Within r²SCAN, As substituting for Sn in V3Sn (P4/mmm) (1 in 8) is found to have a ΔE_sub of -1.13 eV.
Within B3PW91, a neutral Sb-on-As antisite (Sb(As)) in AsGa4Sb3 (P-4m2, #115) (32-atom supercell) is found to have a calculated largest energy gap near the Fermi level of 0.965 eV and a calculated HOMO-LUMO energy gap ΔE_HL of 0.965 eV. In experiments on undoped GaAs0.25Sb0.75 (alloy, F-43m), the band gap is 0.68 eV (polycrystal, 300 K, optical).
Within LDA, a neutral Ge vacancy in Ni4Ga3Ge (R3) (32-atom cell) is found to have a DOS within ~0.4 eV of E_F of 0.417 states/eV per atom.
A neutral Co-on-Sc antisite (Co(Sc)) in CoCuScSn (F-43m, #216) (relative to the pure elements, supercell of 32 atoms) was studied in AM05 (remark: doubtful: it includes the strain energy of another functional's geometry), where its E_f equals 2.05 eV.
Ba2SO5 (C2) was studied in r²SCAN, where its formation energy per atom equals -1.79 eV/atom.
Co3ZnGa2 (P4/mmm) was studied in GGA-PBEsol, where its DOS within ~0.4 eV of E_F equals 0.616 states/eV per atom, its G_Hill equals 96.96 GPa, its VRH Young's modulus equals 249.8 GPa, its C11 equals 278.1 GPa, its C12 equals 157.7 GPa and its C13 equals 154.5 GPa.
Within GGA-PBEsol, LuScSe4Tl2 (P2/m, #10) is found to have an average volume per atom of 25.9 Å^3/atom.
An isolated sheet of CaI3Tl was studied in r²SCAN, where its conduction band minimum below the vacuum level equals 2.49 eV.
In2GaP2Sb (Imm2) was studied in PET-OMat-S (machine-learned potential) (remark: without LO-TO splitting), where its ω_max(Γ) equals 329 cm⁻¹.
The (100) face of AgBaTe3V (P21/m, #11) (7.8 Å thick) was studied in HSE, where its maximum spin magnetic moment on a single atom equals 2.264 μ_B.
Within SCAN, Pd8SbP2 (C2/m) is found to have a DOS within ~0.4 eV of E_F of 0.369 states/eV per atom.
Within HSE, Pt substituting for Si (next to 3 Co and 6 Ti) in TiCoSi (P-62m) (1 in 9) (remark: doubtful: the average over energy may be far from the value at the Fermi level itself, and can even change the other way) is found to have a DOS within ~0.4 eV of E_F of 0.316 states/eV per atom.